First-principles data

* free-standing (100) slab of antipolar orthorhombic (Pbca) Hf<sub>0.5</sub>Zr<sub>0.5</sub>O<sub>2</sub> with 6 cation layers, orientation referred to a 10.0 Å × 5.2 Å × 5.1 Å cell, cation planes alternately Hf and Zr, 1 surface O per 27 Å² on each face replaced with 2 F apiece: LDA on r2SCAN+rVV10 geometries (remark: not checked against measurements; the bare film is only metastable) surface reaction energy for HF on the bare film, per O swapped for 2 F with H<sub>2</sub>O eliminated (negative if downhill) -2.609 eV